We ran r2SCAN meta-GGA on Ni14O15 [C2/m] and found that its volume is 9.2 Å^3/atom.